First-principles data

formula  space group  case  theory  result
triclinic AgCu3Ge2S6  P1  -  r²SCAN  calculated band gap 0.00 eV
Ga2Al4AsSb5  P3m1  Mg substituting for Al (site 2 of 4), 1 in 16  r²SCAN+rVV10  substitutional energy 0.43 eV